DFT results

| Crystal | Space group | System | Theory | Surface energy per unit area [J/m2] |
|---|---|---|---|---|
| monoclinic La2BC(51-3) surface | C2/m, monoclinic | - | r²SCAN | 0.77 |
| monoclinic AlPa2TaN6(100) surface | P21/c, monoclinic | - | r²SCAN | 1.64 |
| monoclinic Co7Al3(100) surface | C2/m, monoclinic | - | r²SCAN | 2.42 |
| tetragonal K2BaLa2Ti4O13(001) surface | I4/mmm, tetragonal | - | r²SCAN | 0.22 |
| tetragonal Y4Ag2Sb(001) surface | I-42d, tetragonal | - | r2SCAN+rVV10 | 1.17 |
| NaBeN | Cmce | (100) surface | r²SCAN | 0.35 |
| orthorhombic Ni2PtSi6(010) surface | Immm, orthorhombic | spin polarisation off | LDA | 1.24 |
| trigonal TiAsS2(0001) surface | P-3m1, trigonal | - | r²SCAN | 0.04 |